Computed values

r²SCAN+rVV10 gives polar orthorhombic (Pca21) Hf0.5Zr0.5O2 with Sc on 12.5% of the cation sites and compensating vacancies on 3.12% of the O sites (stress-free, one quasi-random Hf14Zr14Sc4O62 cell, uniform polarization reversal through the tetragonal structure) a volume per cation site (at the transition state) of 33.29 Å³ and a calculated band gap (at the transition state) of 4.31 eV.

DFT (PBEsol) predicts that a free-standing 0.79 nm thick (0001) film of Co (P63/mmc) (4 atomic layers, 300 K, current along [1-100]) (remark: not checked against measurements; a lower magnetic state may have been missed) has a ballistic conductance per width of 12.3 G₀/nm, a ballistic conductance per cross-sectional area of 1.20 ×10¹⁵ S/m², a ratio to the bulk's ballistic conductance per area of 1.11, a ratio to the bulk's conductivity (at the same constant relaxation time) of 1.31 and a share of the ballistic conductance in the majority spin channel of 43 %.

r²SCAN-D4//ωB97X-D3(BJ) gives fragmentation of a free TiS molecule into Ti⁺ + S⁻ by inelastic electron scattering (remark: not checked against measurements) a thermochemical threshold energy at 0 K of 9.52 eV.

rev-vdW-DF2 predicts that an ordered monolayer of the thiol C12H23F3S (R-SH → RS* + ½ H2, R = 12,12,12-trifluorododecyl) on clean tungsten (110) surface (3.54 molecules per nm², 1 per cell) (remark: this kind of calculation missed its lab check) has a monolayer thickness (from the uncoated surface's top atom to the molecules', not counting H) of 13.5 Å.